With LAK on r²SCAN geometries, we obtain for an O atom (bonded to 2 In and 1 Ga; 3.26 Å from the defect) at an O vacancy holding one H (charge -1; as H on metal; the missing O was bonded to 3 In; nearest metals In at 1.6 Å, In at 1.9 Å, In at 2.1 Å, Zn at 3.0 Å and Zn at 3.3 Å) in InGaZnO₄ (amorphous, low density, 4.75 g/cm³) (remark: such values missed their lab check; a learned potential made the glass; it may ionize in a larger cell; metals trap two of the electrons, and in HSE06 such forms are almost never as stable as charge +1) a quadrupole coupling C_Q of ¹⁷O of 2.67 MHz.